Calculated properties

CaMg₅ZnCu in C2 by DFT-LDA => average DOS within approximately ±0.4 eV of the Fermi level 0.466 states/eV per atom
CrMoP₂ in P-6m2, P-6m2 site ordering, fraction of unlike pairs = 19% by GGA-PBEsol => average DOS within approximately ±0.4 eV of the Fermi level 0.534 states/eV per atom, total energy with respect to the P-6m2 configuration with 12% unlike-atom pairs -0.759 meV/atom